Calculated properties

r²SCAN gives LuBeF5 (C2/c, no. 15) (remark: without LO-TO splitting) an ω_max(Γ) of 870 cm^-1.
PBEsol with the coupling to phonons predicts that NiAs-type CoSb has a Sommerfeld coefficient of 3.70 mJ/(mol K²).
r²SCAN predicts that Th2Si(P2O7)3 (P-1, no. 2) has a formation energy per atom of -2.79 eV/atom.
PBEsol, quasi-harmonic to first order predicts that La3CdO (Pm-3m, no. 221) has a direction-averaged linear CTE at 300 K from PBEsol of 10.6 ppm/K, a linear thermal expansivity α averaged from 300 K to 1000 K using the PBEsol functional of 11.4 ppm/K, a mode-averaged Grüneisen parameter at 300 K calculated with the PBEsol functional of 1.36 and a (∂P/∂T)_V at 300 K from PBEsol of 2.16 MPa/K.
strained cells' stresses (r2SCAN+rVV10) gives PdPt2S6 (P2_1/c, no. 14) (temperature: 300, bands: hse06, carriers: holes, doping: 19) a longitudinal elastic modulus (AMSET input) of 86 GPa.
optB86b-vdW gives TaMo2SbS6 (C2/m, no. 12) a crystallographic density Dx of 5.75 g cm⁻³, an energy above the convex hull of competing phases of 13 meV per atom and a density of states at the Fermi energy of 0.04 per eV per atom.
r²SCAN predicts that CaPtGe (I4_1md, no. 109) has a theoretical bandgap of 0.00 eV.
HSE predicts that NaZr2Se3Br3 (P31m, no. 157) has a theoretical min. direct gap of 3.09 eV.